compound	symmetry	case	theory	remark	result
bare Re(0001)	-	reaction NH3 → NH2* + H* (dissociative adsorption), 1.05 nm² cell	r²SCAN+rVV10	-	H-N distance at the transition state (a bond that the reaction breaks) 1.41 Å; lower bound on the transition state's imaginary frequency 1313 cm-1
a Si dangling bond (backed by three O) near the interface of SiO2 on Si0.75Ge0.25(110) strained to Si	-	4.3 Å into the amorphous SiO2 from interface 2, total charge 0, reaction: Si• + HCl → Si-Cl + H	r²SCAN + harmonic transition-state theory	one path at one site in one model; an end point may not be fully relaxed; a higher saddle may be missing; only H's modes are counted, with one too many at the saddle; no tunnelling; not checked against measurements	kinetic isotope effect on the forward rate, hydrogen over deuterium (at 125 °C) 1.0; kinetic isotope effect on the forward rate, hydrogen over deuterium (at 400 °C) 1.0; kinetic isotope effect on the reverse rate, hydrogen over deuterium (at 125 °C) 0.3; kinetic isotope effect on the reverse rate, hydrogen over deuterium (at 400 °C) 0.6
clean W(110)	-	C atom (bonded to 3 H and Al, and to W of the surface; one of 3 alike) of intact adsorbed AlMe3, adsorbate coverage of 0.88 per nm²	PBEsol ΔSCF on r²SCAN+rVV10 geometries	its lab check passed, but had no case like this; at best metastable, as a reacted form is lower	core-level C 1s binding energy (from the Fermi level, calibrated to one measured line) 283.48 eV
tungsten carbide (WC)	P-6m2	Cd at an interstitial site (Cdᵢ)	DFT-r2SCAN	not checked against measurements; it pushes an atom of C off its site	solution energy (against bulk Cd) 14.76 eV
bare monoclinic HfO2(001)	-	Si atom (bonded to 4 H, and to O and Hf of the surface) of intact adsorbed SiH4, coverage 0.95 per nm²	HSE06 ΔSCF on r²SCAN+rVV10 geometries	not checked against measurements; the surface is metastable, as it has a lower form; at best metastable, as a reacted form is lower; a bond of the surface opens	core-level Si 2p3/2 binding-energy shift (relative to Si bonded to 4 H in gaseous SiH4) 0.29 eV
slab of Si(110) whose top-layer atoms are each capped with one H	-	etch step Br2(g) → Br (on a further Si) + Br (on the site's own Si), with the surface's Si-Si parted, and Si-H formed (the first reaction of Br2 near the Si-H end group's bond of (*Si)(*SiH)2SiH), supercell cross-section 1.25 nm²	r²SCAN+rVV10	-	zero-point correction to the activation barrier (from the adsorbed state) -0.04 eV; zero-point correction to the transition-state energy (relative to the separated reactants) -0.04 eV; zero-point correction to the adsorption energy before reaction 0 eV; zero-point correction to the reaction energy (from the separated reactants to the product) -0.01 eV
clean Ru(0001)	-	band of the skeletal bend at CH bonded to two C and Ru (the 3rd highest in wavenumber of 3 such; 3 modes per cell) at the reacting site after the step RuCp2 → Ru(C5H5)* + C5H5*, supercell cross-section 1.0 nm²	r²SCAN+rVV10	such values missed their lab check in r2SCAN+rVV10; the product may have lower forms	harmonic wavenumber (intensity-weighted mean) 583 cm-1; harmonic wavenumber with D in place of H 509 cm-1
amorphous In-Ga oxide (In:Ga = 1:5)	-	O atom (bonded to 1 In and 2 Ga; 3.98 Å from the defect) at interstitial H (charge -1; as a hydroxyl; nearest metals Ga at 2.4 Å, In at 2.6 Å, Ga at 2.7 Å, Ga at 2.9 Å and Ga at 2.9 Å)	HSE06 on r²SCAN geometries	such values missed their lab check; a learned potential made the glass; metals trap two of the electrons, and in HSE06 such forms are almost never as stable as charge +1	quadrupole coupling C_Q of ¹⁷O 4.81 MHz
gallium interstitial near the heterointerface of an amorphous HfO₂ film on amorphous InGaZn₄O₇	-	0.1 Å from interface 2 in a-HfO₂, bonded to 5 O for q = +3 and to 5 O for q = +1	DFT-HSE06	one site in one model	net spin moment (charge state +2) 1 μB; length of the Ga atom's shortest bond, to O (charge state +2) 1.826 Å; intrinsic atomic orbital (IAO) charge of the Ga atom (charge state +2) 0.76 e; largest Hirshfeld spin of one atom, on Ga (charge state +2) 0.33 μB
perovskite-phase CaTiO₃ with 1 gallium and 1 tantalum co-substituted for titanium in every 8 formula units	-	lowest-energy configuration found, zero stress, space group P1	r²SCAN+rVV10	not checked against measurements	effective coordination number of Ti 5.9; largest displacement of Ti from its ideal site 0.08 Å; mean bond length of Ta 1.971 Å; shortest bond of Ta 1.956 Å; effective coordination number of Ta 6; largest displacement of Ta from its ideal site 0.01 Å
MgZnO₂, Pmc2₁ phase, with 12.5% of Mg replaced by Ce (2.6 × 10^21 cm^-3)	-	ordered alloy supercell, periodic charge-neutral doping, pristine r2SCAN lattice constants, SOC not included	TASK on r²SCAN geometries	not checked against measurements; the Fermi level is uncertain	Fermi level above the conduction band edge 1.295 eV
indium(III) phosphide (InP)	-	P on the In site adjacent to substitutional C on the P site (P_In–C_P), charge 0, spin 1/2, about Cs symmetry, nucleus: P with 3 In at 2.56 to 2.58 Å and 1 P at 2.60 Å, with the most spin	r²SCAN on HSE06 geometries	-	net spin on the atom (in its Voronoi cell) 0.248 electrons
Al₂O₃/Al₀.₂₅Ga₀.₇₅N(0001)	-	N atom (bonded to 2 Al at 1.89 to 2.15 Å and 2 Ga at 1.94 to 1.96 Å; 3.2 Å from the defect's centre; 0.8 Å into the Al0.25Ga0.75N from the interface at the N face (000-1) of Al0.25Ga0.75N) at an N dangling bond (backed by three Al) (charge 0; spin moment 1 μB; 1.3 Å into the Al0.25Ga0.75N from the interface at the N face (000-1) of Al0.25Ga0.75N) in a stack	PBEsol ΔSCF on HSE06 geometries	atoms' shifts narrowly missed their lab check; one small model of the interface; the glass has partly ordered; the mean of any spin-split line	core-level N 1s binding-energy shift (relative to the mean line inside the Al0.25Ga0.75N without the defect) -0.41 eV
In₂SSe₂ quintuple layer of α-In₂Se₃ type (Se-In-Se-In-S from the top)	-	polar form: fourfold metal down, structure: reversed, fourfold metal up, lattice of the polar form	r²SCAN+rVV10	not checked against measurements	In-S distance (In with 6 neighbors) 2.57 Å; In-Se distance (In with 6 neighbors) 2.86 Å; shortest In-Se distance (In with 4 neighbors) 2.50 Å; longest In-Se distance (In with 4 neighbors) 2.62 Å
reaction Rh(hfac)(CO)2* + O* → Rh(CF3C(O)CC(CF3)O)(CO)2* + OH* on Rh(111) precovered with 7.6 O per nm²	-	1.57 nm² cell, hfac: hexafluoroacetylacetonate	r²SCAN+rVV10//rev-vdW-DF2	the same calculation in rev-vdW-DF2 missed its lab check on clean surfaces' barriers; the layer rearranges into a higher form than its reference, and a lower one may exist; the layer has a lower arrangement that the search missed; the barrier may be too high, as the path starts above the reactants' lowest state; the search may have missed a lower arrangement of the layer; the slab's lower magnetic state isn't used	activation barrier from the separately adsorbed reactants 2.50 eV
amorphous indium-zinc oxide (2:1 In:Zn)	-	O atom (bonded to 3 In; 3.72 Å from the defect) at two interstitial H from a split H2 (charge 0; as one H on metal and a hydroxyl; the metals nearest to either H are Zn at 1.6 Å, Zn at 2.4 Å, In at 2.5 Å, Zn at 2.6 Å and In at 2.7 Å)	DFT-r2SCAN	not checked against measurements; a learned potential made the glass; with the core hole its sign may differ	initial-state O 1s binding-energy shift (relative to its element's mean in the defect-free film) 0.21 eV; initial-state O 1s binding-energy shift (relative to the same atom without the defect) 0.12 eV
lithium solute at the Σ9 (114)[1-10] coincidence-site-lattice symmetric tilt boundary in bcc molybdenum	-	substitutional at the most compressed Mo site, one solute per 0.84 nm²	DFT-r2SCAN	this method missed its lab check	segregation energy from a substitutional site in bulk Mo (negative if bound) -0.42 eV
MgO	Fm-3m	Zr on Mg's site, charge 0, spin 1, about D4h symmetry, nucleus: O with 6 Mg at 2.10 to 2.11 Å, 3.64 Å from the atom with the most spin, mean of 8 alike	PBEsol on HSE06 geometries	a mean over unlike nuclei or directions	isotropic ¹⁷O hyperfine coupling a -4.29 MHz; axial ¹⁷O hyperfine coupling b (A∥ = a + 2b) -0.22 MHz; quadrupole coupling eQVzz/h of ¹⁷O 0.07 MHz; net spin on the atom (in its Voronoi cell) 0.004 electrons
α-cristobalite SiO2(101) with 4.9 single silanols per nm²	-	reaction O-Pd(acac)* + HCOOH → O-Pd(O2CH)* + Hacac (co-reactant's ligand exchange; following O-H* + Pd(acac)2 → O-Pd(acac)* + Hacac; the grafted Pd is bonded to one O and one OH of the surface), 1.63 nm² cell	RPBE//r²SCAN+rVV10	r2SCAN+rVV10 missed its lab check on barriers	activation barrier (from the adsorbed state) 1.26 eV; transition-state energy (relative to the separated reactants) 1.03 eV; reverse barrier (from the adsorbed products) 0.01 eV
an antiparallel bilayer of CdI2-type ZnBr2 sliding from AbC AcB to AbC BaC stacking	-	sites lettered from the bottom, anions in capitals	r²SCAN+rVV10	not checked against measurements; rough, as the fitted sliding curve is poor	sliding barrier 10.94 meV per unit cell; sliding barrier per area 0.911 meV/Å²
amorphous In-Zn oxide (In:Zn = 1:3)	-	O atom (bonded to 2 In and 2 Zn at 2.01 to 2.21 Å), defect-free, quenched sample 5	LAK on r²SCAN geometries	such values missed their lab check; a learned potential made the glass	quadrupole coupling C_Q of ¹⁷O 1.66 MHz
HZO (HfZrO₄)	Pc	substitutional W on the Hf site adjacent to substitutional Mg on the Hf site (W_Hf–Mg_Hf), polar orthorhombic phase, Hf and Zr in alternate (001) planes, charge -2, spin 1, about C1 symmetry, nucleus: O with 1 W at 2.02 Å and 2 Zr at 2.06 to 2.16 Å, 2.02 Å from the atom with the most spin	DD-PBE0 on HSE06 geometries	-	isotropic ¹⁷O hyperfine coupling a 1.00 MHz; axial ¹⁷O hyperfine coupling b (A∥ = a + 2b) 2.80 MHz; quadrupole coupling eQVzz/h of ¹⁷O -2.58 MHz; net spin on the atom (in its Voronoi cell) 0.068 electrons
iridium (Ir)	Fm-3m	Mn_Ir-C_i pair, supercell size: 108 sites	DFT-r2SCAN	not checked against measurements; the functionals find different magnetic states; only an order of magnitude, with no vibrational entropy	log10 of the equilibrium pairing constant (the pairs' concentration over the product of the lone atoms', all per host atom, in dilute solution at 100 °C) 5.0; log10 of the equilibrium pairing constant (the pairs' concentration over the product of the lone atoms', all per host atom, in dilute solution at 400 °C) 3.2
clean Pt(111)	-	reaction GeH4 → GeH3* + H* (dissociative adsorption), periodic surface cell, 1.07 nm²	r²SCAN+rVV10	not checked against measurements; its electronic state is in doubt; other bonds change too	reaction energy (from the separated reactants to the product) -2.83 eV